Calculations on MgLaSn (space group I4/mmm) with DFT-LDA yield a DOS near EF (about ±0.2 eV) of 0.545 states/eV per atom.

Calculations on Li6PO5Cl (space group F-43m) with evGW@r2SCAN yield a theoretical widest gap in the density of states around EF of 9.440 eV and a theoretical electronic gap between occupied and empty levels of 9.440 eV.

Calculations on monoclinic TaNb3P4 (space group Cm, no. 8) with PET-OMAD-S (machine-learned potential) yield a formation energy of -0.85 eV/atom.

With HSE, we obtain for monoclinic MgAlGaTe4 (space group C2, no. 5) an average electron effective mass of 0.47 mₑ.

With r2SCAN+SOC, we obtain for Ba5Sr2Ca5 (space group C2/m) a DOS near EF (about ±0.4 eV) of 1.397 states/eV per atom.

Calculations on gadolinium replacing vanadium (Gd_V) in α-Sr2VO4 (substitution level 1/5) with GGA-PBEsol yield a DOS near EF (about ±0.4 eV) of 0.260 states/eV per atom, a degree of spin polarisation around EF of 58.70 %, a total magnetic moment per cell of 9.324 μB and a highest spin moment of any atom of 6.659 μB.

Calculations on monoclinic ZrTeSe4 (space group P2/m, no. 10) with rev-vdW-DF2 yield a bulk elastic modulus of 32 GPa.

With WC, we obtain for the (100) surface of Ge11C (space group C2) (12.2 Å film) (remark: doubtful: it includes the strain energy of another functional's geometry) a γ_surf of 0.67 J/m2.

Calculations on a neutral titanium antisite on the aluminum site (TiAl) in tetragonal TiRh2Al (space group I4/mmm, no. 139) (32-atom cell, μi = μi(pure element)) with r²SCAN yield a formation energy E_f of 1.36 eV.

With DFT-LDA, we obtain for the (010) surface plane of monoclinic Ge3SiC4 (space group Cm, no. 8) (6.5 Å thick) (remark: doubtful: it includes the strain energy of another functional's geometry) a γ_surf of 1.07 J/m2.

Calculations on the (110) surface plane of tetragonal Ca2LaY (space group P4mm, no. 99) (10.5 Å thick) with HSE12s+SOC yield a DOS near EF (about ±0.2 eV) of 1.170 states/eV per atom.

Calculations on a neutral Zn-on-P antisite in SrCaZnPAs (space group Cmc21) (30-atom cell) with r2SCANh yield a theoretical widest gap in the density of states around EF of 0.454 eV, a theoretical electronic gap between occupied and empty levels of 0.000 eV and a total magnetic moment per cell of 1 μB.

With r2SCAN+D3(BJ), we obtain for monoclinic Pt2Se3S (space group P2/m, no. 10) a mixing enthalpy with respect to R-3m PtS2 and R-3m PtSe2 of 4.564 meV/atom.

Calculations on Cr3Fe (space group R-3m) with HSE (remark: doubtful: it includes the strain energy of another functional's geometry) yield a formation energy of 0.93 eV/atom.

With GGA-PBEsol, we obtain for boron replacing nitrogen (B_N) (next to 3 Ta and 3 V) in hexagonal Ta2NbVN4 (space group P-6m2, no. 187) (substitution level 1/16) (remark: doubtful) a total magnetic moment per cell of 0.109 μB and a highest spin moment of any atom of 0.023 μB.

With r2SCAN-L, we obtain for beryllium replacing iridium (BeIr) in tetragonal NbIr (space group P4/mmm, no. 123) (substitution level 1/16) a DOS near EF (about ±0.4 eV) of 0.791 states/eV per atom.

With HSE12s, we obtain for Zr3TiTa6Si8 (space group P1) a volume per atom of 16.1 Å3/atom.

With HSE, we obtain for the (11-20) surface of AuCoO2 (space group R-3m) (10.0 Å film) a theoretical band gap Eg of 0.66 eV.

With r2SCAN+rVV10, we obtain for hexagonal PtPd (space group P-6m2, no. 187) a DOS near EF (about ±0.4 eV) of 1.660 states/eV per atom.

Calculations on the (11-20) surface of SnGe4Se4Te (space group R3m) (6.0 Å film) with HISS (remark: doubtful: it includes the strain energy of another functional's geometry) yield a γ_surf of 0.32 J/m2.

Calculations on the (10-10) surface plane of hexagonal CoGa2Al6 (space group P-62m, no. 189) (11.8 Å thick) with PET-OMat-S (machine-learned potential) yield a γ_surf of 0.83 J/m2.

Calculations on a neutral Ga-on-Fe antisite in VFe4Ga3 (space group I4/mmm) (32-atom cell, from the pure elements) with GGA-PBEsol yield a formation energy E_f of 0.83 eV.

Calculations on the (11-20) surface plane of trigonal InAl3As2Sb2 (space group P3m1, no. 156) (8.5 Å thick) with HSE03 yield an electron affinity of 3.66 eV.

Calculations on a sheet of TiCl2 (space group R3m) (1 layer) with PET-MAD-S 1.6+D3(BJ) (machine-learned potential) yield a cleavage energy Ecl of 0.33 J/m2.

Calculations on a neutral phosphorus monovacancy (v_P) (6-fold site) in hexagonal HfV6P4 (space group P-6m2, no. 187) (33-atom host supercell) with r²SCAN yield a DOS near EF (about ±0.4 eV) of 0.780 states/eV per atom.

With SOGGA11, we obtain for hexagonal Y6CoBi2 (space group P-62m, no. 189) a DOS near EF (about ±0.4 eV) of 1.193 states/eV per atom.

With SevenNet-l3i5 (machine-learned potential), we obtain for Si substituting for Ga in Be2CuGaS4 (space group I-42m) (1 in 4) a substitution energy of 0.81 eV.

Calculations on the (100) surface plane of tetragonal Ta3Mo (space group P4/nmm, no. 129) (9.7 Å thick) with r²SCAN yield a DOS near EF (about ±0.2 eV) of 1.146 states/eV per atom.

Calculations on monoclinic AgSbSe3 (space group C2/m, no. 12) with AM05 yield a theoretical band gap Eg of 0.00 eV.

Calculations on the (100) surface plane of tetragonal LaIrSbO (space group P4/nmm, no. 129) (12.6 Å thick) with vdW-DF-C09 (remark: doubtful: it includes the strain energy of another functional's geometry) yield a γ_surf of 1.41 J/m2.

With N12, we obtain for Ta2CoNi5Al4 (space group I4/mmm) a formation energy of -0.53 eV/atom.

Calculations on gold replacing palladium (AuPd) in tetragonal MgPd2Ag (space group P4/mmm, no. 123) (substitution level 1/16) with rev-vdW-DF2 (remark: doubtful: the average over energy may be far from the value at the Fermi level itself, and can even change the other way) yield a DOS near EF (about ±0.4 eV) of 0.336 states/eV per atom.